| Compound | Symmetry | System | Functional | Result |
|---|---|---|---|---|
| AlIn5N6 | P3m1, No. 156 | C-on-N substitution (C_N) (site 1 of 6), 1 in 18 | DFT (r2SCAN) | unit-cell parameter a 3.471 angstrom; lattice constant c 17.04 angstrom; ⟨d⟩ from the doped site to its 4 NNs 2.158 angstrom; change in average atomic volume 0.414 % |
| ferroelectric NbLiO3 | - | Mg-on-Li substitution (Mg_Li), 1 in 8 | DFT (PBE) | unit-cell parameter a 5.197 angstrom; lattice constant c 14.02 angstrom; ⟨d⟩ from the doped site to its 6 NNs 2.121 angstrom; change in average atomic volume 0.559 % |